| crystal | method | remark | thermodynamic threshold energy at 0 K [eV] |
|---|---|---|---|
| gas-phase dissociative electron attachment e⁻ + SiPh(OMe)2 → Si(OMe)2 + Ph⁻ | ωB97M-V//ωB97X-D3(BJ) | not checked against measurements | 0.87 |